DFT results

gaseous GaBr3(SMe2), name: tribromo(dimethyl sulfide)gallium by r2SCAN-D4//ωB97X-D3(BJ) (remark: not checked against measurements) -> vertical ionization energy 9.27 eV, adiabatic ionization energy (AIE) 9.11 eV, AEA (anion consists of loosely bound fragments) 1.25 eV, vertical detachment energy of the anion (weakly bound fragments) 3.42 eV
Si(100)-(2×1):H with H–Si–Si–H dimers, Si atom (bonded to 3 H) of intact adsorbed SiH2, surface concentration Γ = 0.85 nm⁻² by HSE06 ΔSCF on r2SCAN+rVV10 geometries (remark: not checked against measurements; at best metastable, as a reacted form is lower) -> Si 2p3/2 CLS relative to Si coordinated to 2 H in an isolated SiH$_{2}$ molecule -4.06 eV